Computed values

Calculations on C<sub>2</sub>LiMnO<sub>6</sub> (R32) with PET-OMat-S (machine-learned potential) yield a volume of 10.3 Å³ per atom. Calculations on a sheet of PtPdSe2S2 (+1% uniaxial strain along a shortest lattice vector) with GGA-PBE yield a transverse strain in the plane of -0.042 %. Calculations on As<sub>2</sub>Ga<sub>3</sub>Sb (Cm) (-0.8% strain applied along the [001] axis) with PET-OMat-S (machine-learned potential) yield an energy relative to the unstrained cell of 0.478 meV/atom and a uniaxial stress, positive in tension of -0.716 GPa. With LDA, we obtain for C<sub>2</sub>SiTa (Pm) ((001) plane strained biaxially by -2%) a volume of 11.5 Å³ per atom.